{"compound": "Ba₄Mg₃Ag", "space_group": "P4/mmm", "method": "HISS", "theoretical band gap [eV]": 0.00}
{"compound": "AuAsTe", "space_group": "Pca21", "system": "neutral Au-on-As antisite, 24-atom cell, from the pure elements", "method": "rVV10", "formation energy [eV]": 0.96}
{"compound": "Cd2Zn3Se5", "space_group": "R3m", "method": "Stillinger-Weber (force field)", "volume [Å³/atom]": 24.6}
{"compound": "VRu", "system": "(110) film, about 8 Å thick", "method": "PBEsol", "density of states within about 0.2 eV of the Fermi level [states/eV per atom]": 1.087}